A neutral Co self-interstitial (Co_i) in rhombohedral CoNiSi4 [R-3m] (24-site supercell, all Δμ = 0 relative to the elemental phases) was studied in PET-OMat-S (machine-learned potential), where its formation energy equals -0.15 eV.
A substitutional Ge impurity at the Al site (GeAl) in trigonal In2Ga3AlAs6 [P3m1] (1 out of 4) was studied in MACE-MPA-0 (machine-learned potential), where its substitution energy equals 1.22 eV.
a monoclinic La2NiSnO6(010) slab [P2_1/c] (11.6 Å thick layer) was studied in GGA-PBE, where its surface energy equals 0.98 J/m2.
A freestanding sheet of hexagonal carborundum [P-6m2] (2 monolayers) was studied in r²SCAN (remark: doubtful), where its ionization potential equals 4.95 eV. Measurements on SiC (cubic, F-43m) find an ionisation energy of 7 eV (photoemission threshold).
cubic Mg3Sb2P4 [P-43m] was studied in WC, where its formation energy equals -0.06 eV per atom.
A freestanding sheet of orthorhombic GeAsSe [Pnna] (2 monolayers) was studied in r2SCAN+rVV10, where its electron affinity χ equals 3.91 eV.
Within vdW-DF-cx, cubic Ba6N2AsP [Fm-3m] is found to have a cell volume per atom of 30.5 Å^3/atom.
A substitutional Si impurity at the Sb site (SiSb) (site 3 of 4) in a sheet of Sb6SSe4Te4 (Si doping level: 16.7%) was studied in PBEsol+D3(BJ) (remark: doubtful: the smearing may have much effect on the result), where its cell spin magnetic moment equals 0.002 μ_B and its maximum local spin moment equals 0.000 μ_B.
A substitutional Se impurity at the P site (SeP) (site 3 of 3) in trigonal ordered AlP0.5As0.5 [P3m1] (1 out of 12) was studied in r²SCAN, where its a-axis length equals 3.951 Å, its lattice constant c equals 19.29 Å, its avg. dopant–NN distance (4 neighbors) equals 2.542 Å and its ΔV_atom/V_atom equals 0.228 %.
trigonal In5GaP6 [P31m] was studied in PBE+D3, where its electron effective mass m* equals 0.05 m_e.
Mg4TeSSe2 [I-42m] was studied in r2SCAN+rVV10, where its mixing energy relative to Mg2SSe and Mg2TeSe in the P-4m2 structure equals 2.034 meV per atom.
Within GGA-PBE, a rhombohedral CdMnSeTe(11-20) slab [R3m] (6.5 Å thick layer) (remark: not the ground state; doubtful: it includes the strain energy of another functional's geometry) is found to have a surface energy of 0.27 J/m2.
triclinic Sb3As5O12 [P1] was studied in rSCAN, where its direction-averaged hole mass m_h (harmonic mean) equals 2.774 m_e.
Within GGA-PBEsol, monoclinic Ga5AlP6 [Cm] is found to have an a-axis length of 6.665 Å, a length of lattice vector b of 11.54 Å, a lattice constant c of 6.665 Å and a cell angle beta (conventional cell) of 109.5 degrees.
A neutral Te-site vacancy (VTe) (site 1 of 4) in a sheet of MoTe4Br (36-atom host supercell) was studied in GGA-PBEsol, where its electron affinity χ equals 4.29 eV.
Within AM05, TaGe2 [P6222] is found to have a theoretical bandgap energy of 0.00 eV. In the lab, it shows a band gap of 0 eV (C40, a metal, no gap).
Within GGA-PBE, a rhombohedral ordered GaP0.2As0.8(11-20) slab [R3m] (6.0 Å thick layer) is found to have an electron affinity χ of 4.71 eV.
A freestanding sheet of monoclinic ordered MoS1.5Se0.5 [C2/m] (2 monolayers) was studied in PBE+D3(BJ), where its average nearest-neighbor distance ⟨d_NN⟩ equals 2.421 Å, its thickness t measured between outermost atomic centres equals 9.456 Å and its average spacing between adjacent layers equals 6.264 Å.
Within r²SCAN, a rhombohedral ordered GaP0.5As0.5(11-20) slab [R3m] (9.7 Å thick layer) (remark: doubtful: it includes the strain energy of another functional's geometry) is found to have a surface energy of 0.79 J/m2.
Within GGA-PBE, tetragonal Pb4SnSe5 [I4/mmm] is found to have an a-axis length of 4.372 Å, a lattice constant c of 30.92 Å, a calculated density of 7.542 g/cm3, an average nearest-neighbor distance ⟨d_NN⟩ of 3.068 Å and a separation of the closest pair of atoms of 3.034 Å.
A substitutional P impurity at the Cl site (PCl) in hexagonal zirconium(III) chloride [P6_3/mcm] (1 out of 18) was studied in r2SCAN+D3(BJ), where its a-axis length equals 6.325 Å, its lattice constant c equals 6.156 Å, its avg. dopant–NN distance (2 neighbors) equals 2.401 Å and its ΔV_atom/V_atom equals 1.766 %.
In2GaAl3P3As3 [Cm] was studied in HSE, where its theoretical smallest valence-to-conduction band gap at the same k-point equals 2.199 eV.
A substitutional P impurity at the O site (PO) (site 1 of 3) in orthorhombic ordered Hf0.25Ti0.75O2 [C222] (1 out of 24) was studied in GGA-PBEsol, where its cell spin magnetic moment equals 1 μ_B and its maximum local spin moment equals 0.295 μ_B.
Within PBE+D3(BJ), Mg6P2SbAs [C2/m] is found to have a density of states within about 0.4 eV of the Fermi energy of 0.131 states/eV per atom.